compound & space group & case & theory & result \\
\hline
Be₅Ti intermetallic & No. 191 & - & r²SCAN & density of states within about 0.2 eV of the Fermi energy 0.300 states/eV per atom; ħω_p (directional average) 3.367 eV; free-carrier plasma energy in the ab plane 3.421 eV; c-axis Drude plasma frequency 3.256 eV; direction-averaged ρλ 17.20 10⁻¹⁶ Ω m²; resistivity–mean free path product in the basal plane 15.38 10⁻¹⁶ Ω m² \\
Ta₂Fe₃Mn intermetallic & No. 166 & - & AM05 & density of states within about 0.2 eV of the Fermi energy 1.392 states/eV per atom; near-EF spin polarization -10.77 %; maximum local spin moment 1.516 μ_B \\
NbRhCu4 & F-43m & at 3 GPa & LDA & density of states within about 0.2 eV of the Fermi energy 0.308 states/eV per atom \\
ScTaTi2P2 & I4mm & - & r²SCAN-L & density of states within about 0.2 eV of the Fermi energy 0.453 states/eV per atom \\
LaAg₄Si₂ (lanthanum silver silicide) & No. 139 & - & r²SCAN+D3(BJ)-ATM+SOC & density of states within about 0.2 eV of the Fermi energy 0.313 states/eV per atom \\
beta-magnesium silver antimonide & No. 129 & - & optB88-vdW & density of states within about 0.2 eV of the Fermi energy 0.147 states/eV per atom \\
ordered W₃Ge₀.₅Si₀.₅ & No. 200 & - & LDA & density of states within about 0.2 eV of the Fermi energy 0.431 states/eV per atom \\
Ga2SbSe & P4/mmm & - & r²SCAN & density of states within about 0.2 eV of the Fermi energy 0.318 states/eV per atom \\
Mg₂Co₃As (magnesium cobalt arsenide) & No. 166 & - & rev-vdW-DF2 & density of states within about 0.2 eV of the Fermi energy 0.810 states/eV per atom; near-EF spin polarization -50.27 %; maximum local spin moment 0.693 μ_B \\
ordered HfS₀.₅Se₀.₅Te & No. 44 & - & HSE06 & density of states within about 0.2 eV of the Fermi energy 0.069 states/eV per atom \\
Ba₂Au₃Si (barium gold silicide) & No. 25 & - & LAK & density of states within about 0.2 eV of the Fermi energy 0.512 states/eV per atom \\
NbNi2Cu & P4/mmm & - & r²SCAN & density of states within about 0.2 eV of the Fermi energy 1.022 states/eV per atom; mean Fermi speed 2.770 10⁵ m/s \\